First-principles data

1. Al₂O₃ with an amorphous structure, one H2 molecule, at one cell's lowest site, centred 2.61 Å from the nearest atom of the undisturbed glass, closest contact H to O 2.32 Å, at rest: r2SCAN+rVV10 (remark: a learned potential made the glass) harmonic wavenumber of the guest with the glass held still (highest mode) 4340 cm-1, harmonic wavenumber of the guest with the glass held still (2nd highest mode) 470 cm-1, harmonic wavenumber of the guest with the glass held still (3rd highest mode) 450 cm-1, harmonic wavenumber of the guest with the glass held still (4th highest mode) 390 cm-1, harmonic wavenumber of the guest with the glass held still (5th highest mode) 350 cm-1, harmonic wavenumber of the guest with the glass held still (6th highest mode) 270 cm-1
2. reaction Ru(EtCp)(dmpd)* → Ru(EtCp)* + dmpd* on Ru(0001) precovered with 0.6 dmpd per nm², 1.59 nm² cell, dmpd: 2,4-dimethylpentadienyl: harmonic transition-state theory on optB88-vdW//rev-vdW-DF2 (remark: the same calculation in rev-vdW-DF2 missed its lab check on clean surfaces' barriers; the path may rise further; any barrier to entering the layer is left out; only an estimate, as no saddle converged; may be too fast, as any rise to the separated fragments isn't counted; further bonds break past the saddle) log10 of the reaction probability per collision from the gas (300 °C, if the layer doesn't block it) -1.8
3. low-density amorphous structure of InGaZnO₄ at 4.75 grams per cubic centimetre, Ga atom (bonded to 4 O; 3.87 Å from the defect) at interstitial H (charge -1; as H on metal; nearest metals Ga at 1.7 Å, Zn at 1.7 Å, Zn at 3.4 Å, In at 3.6 Å and Zn at 3.6 Å): HSE06 on r2SCAN geometries (remark: such values missed their lab check; a learned potential made the glass; usually not the lowest form at this charge) quadrupole coupling C_Q of ⁷¹Ga 29.6 MHz
4. amorphous Ta2O5 with 4.7 OH per nm², bis(ethylcyclopentadienyl)ruthenium adsorbed on a full inhibitor layer of acetic acid (bound by AcOH + OH* → C2H3O2* + H2O; 3.9 per nm²), less one molecule per cell,, 1.27 nm² cell: transition-state theory on r2SCAN+rVV10 (remark: not checked against measurements; one patch of a glass that a learned potential made; the slab has a lower form; with estimated vibrations) Arrhenius activation energy of molecular desorption (250 °C) 1.30 eV, log10 of the prefactor of molecular desorption in s⁻¹ (250 °C) 18.2, log10 of the rate constant of molecular desorption in s⁻¹ (150 °C) 2.7, log10 of the rate constant of molecular desorption in s⁻¹ (250 °C) 5.7, log10 of the rate constant of molecular desorption in s⁻¹ (350 °C) 7.7
5. gas-phase reaction AlH2(OtBu) → AlH2 + OtBu: a collision-limit estimate on ωB97M(2)//PBE0-D3(BJ) (remark: not checked against measurements) log10 of an upper bound on the high-pressure rate constant in s⁻¹ (200 °C) -35.9, log10 of an upper bound on the high-pressure rate constant in s⁻¹ (300 °C) -26.4, log10 of an upper bound on the high-pressure rate constant in s⁻¹ (400 °C) -19.7
6. quartz (SiO₂) in P3₂21, P on the O site, net spin 1 μB at charge 0 and 0 μB at charge -1: DD-r2SCAN transition level above valence band (0/-1) 6.75 eV, transition level below conduction band (0/-1) 3.83 eV
7. β-Ga2O3 in C2/m, interstitial C, net spin 0 μB at charge 0 and 1 μB at charge -1, in a metastable form at charge 0: r2SCAN meta-GGA (remark: a lower electronic state was found; one vibration describes it poorly; the host also self-traps holes; such values missed their lab check) emission width at 0 K (hole capture at charge -1) 0.47 eV
8. the gas-phase ion-pair formation e⁻ + Ni(PMe3) → Ni⁻ + PMe3⁺ + e⁻: r2SCAN-D4//ωB97X-D3(BJ) (remark: not checked against measurements; the double hybrid and the other functionals disagree; a ground state's spin is unsure) thermochemical threshold energy at 0 K 8.11 eV
9. Al(CH₃)Cl₂* → Al(CH₃)Cl* + Cl* on Cu(111): RPBE//rev-vdW-DF2 (remark: this method puts whole depositions too far uphill) reaction energy (each species adsorbed separately) 0.24 eV
10. freestanding ZrO₂ membrane with (011) faces and 8 cation layers, derived from the polar oIII polymorph (Pca2_1), polar axis c, with 1 × (F⁻ added on the positive face and H⁺ added on the negative face) per 38 Å² cell: r2SCAN+rVV10 (remark: not checked against measurements) effective coordination number in cation layer 7 (counted from the polarization's positive face) 6.8, effective coordination number in cation layer 8 (counted from the polarization's positive face) 5.3
11. clean TiN(100) slab, C atom (bonded to 2 H, C and S) of intact adsorbed BuSH, coverage 0.86 per nm²: PBEsol ΔSCF on r2SCAN+rVV10 geometries (remark: not checked against measurements; the hole is probably overscreened in this small cell) core-level C 1s binding-energy shift (relative to C bonded to 2 H, C and S in gaseous BuSH, after adding the adsorbate-free surface's work function) -2.04 eV
12. the reaction Ni(CH2CHCH2)(Cp)* → Ni(CH2CHCH2)* + (Cp)* on Al/Ni-terminated NiAl(110) precovered with 2.1 CH2CHCH2 per nm², 0.94 nm² cell: harmonic transition-state theory on rev-vdW-DF2 (remark: this method missed its lab check on clean surfaces' barriers; a lower path may have been missed; DFT didn't follow the whole path; may be too fast, as any rise to the separated fragments isn't counted) log10 of the forward rate constant in s⁻¹ (200 °C) 2.4, log10 of the forward rate constant in s⁻¹ (300 °C) 4.4, log10 of the forward rate constant in s⁻¹ (400 °C) 5.8, log10 of the reaction probability per collision from the gas (300 °C, if the layer doesn't block it) -7.1
13. isolated neutral Ru–Te atom pair, lowest electronic state found, head-on collision, by centre-of-mass energy: scalar-relativistic Hartree-Fock (remark: not checked against measurements) distance of closest approach (at 1 eV) 2.134 Å, distance of closest approach (at 3 eV) 1.999 Å, distance of closest approach (at 10 eV) 1.775 Å, distance of closest approach (at 30 eV) 1.527 Å, distance of closest approach (at 100 eV) 1.239 Å, distance of closest approach (at 300 eV) 0.973 Å
14. amorphous In-Ga-Zn oxide (In:Ga:Zn = 5:1:6), In atom (with a share of the trapped electrons; neighbours O at 2.12, 2.12 and 2.20 Å; nearest metal In at 2.79 Å; 2.3 Å from the defect) at an O vacancy holding one H (charge -1; as H on metal; the missing O was bonded to 2 In and 2 Zn; nearest metals Zn at 2.0 Å, Zn at 2.1 Å, In at 2.1 Å, In at 2.3 Å and In at 3.7 Å): LAK ΔSCF on r2SCAN geometries (remark: not checked against measurements; a learned potential made the glass; metals trap two of the electrons, and in HSE06 such forms are almost never as stable as charge +1; includes a lasting rearrangement of the glass; without the cell's charged background, about 0.2 eV higher per unit of positive charge) core-level In 3d binding-energy shift (relative to its element's mean in the defect-free film) -0.07 eV
15. the gas-phase dissociation AsH2(NHMe) → AsH(NHMe) + H: CCSD(T)//ωB97X-D3(BJ) (remark: not checked against measurements) bond dissociation energy at 0 K 2.91 eV
16. the reaction MoO2(NH3)Br* → MoO2(NH2)Br* + H* on Mo/N-terminated β-Mo2N(001): rev-vdW-DF2 (remark: this method missed its lab check) activation barrier from the adsorbed reactant 0.50 eV